brookite TiO2 with 2 substitutional Sc_Ti and 1 V_O in 8 formula units, energetically preferred among sampled configurations, mechanically free by HSE06 on r2SCAN+rVV10 geometries (remark: the same calculation in r2SCAN+rVV10 missed its lab check; these methods wrongly put other TiO2 phases below rutile; the brookite cell's phonons weren't tested) -> energy with the rutile phase taken as zero -65.1 meV per formula unit
amorphous phase of In-Ga-Zn-O with 1:1:2 cation stoichiometry, nearest metal to an H on metal at an O vacancy holding one H (charge +1) by HSE06 on r2SCAN geometries (remark: such values missed their lab check; a learned potential made the glass; some sites include a lasting rearrangement of the glass) -> ⁶⁷Zn QCC magnitude (C_Q), avg. of 9 sites where the metal is Zn 25.3 MHz, minimum magnitude of the ⁶⁷Zn quadrupolar coupling constant C_Q over 9 sites where that atom is Zn 19.7 MHz, maximum absolute nuclear quadrupole coupling constant C_Q of zinc-67 among 9 sites where that atom is zinc 42.1 MHz, standard deviation (1σ) of the magnitude of the ⁶⁷Zn quadrupolar coupling constant C_Q over 9 Zn sites 7.7 MHz, ⁷¹Ga QCC magnitude (C_Q), avg. of 5 sites where the metal is Ga 16.1 MHz, minimum magnitude of C_Q(⁷¹Ga) over 5 such Ga sites 12.8 MHz
Rh(hfac) adsorbed on Rh(111), hfac: hexafluoroacetylacetonate by rev-vdW-DF2 -> shortest bond between an Rh atom of the adsorbate and an Rh atom of the surface 2.42 angstrom, minimum bond length from adsorbed-species oxygen to surface rhodium 2.12 angstrom, minimum bond length from adsorbed-species carbon to surface rhodium 2.09 angstrom, max. O-C bond length (adsorbate) 1.37 angstrom, d_max(C-C) within the adsorbate 1.55 angstrom, length of the Rh–O bond in the adsorbed state 2.02 angstrom
non-crystalline SiO2 carrying 4.1 OH per nm² of surface, intact adsorbed NMe3, adsorbed at a surface density of 0.69 × 10¹⁴ per cm² by r2SCAN on r2SCAN+rVV10 geometries (remark: one small patch, and a learned potential made the glass; the surface is metastable, as it has a lower form; at best metastable, as a reacted form is lower) -> vacuum-level shift upon adsorption (vs. the adsorbate-free surface) -0.53 eV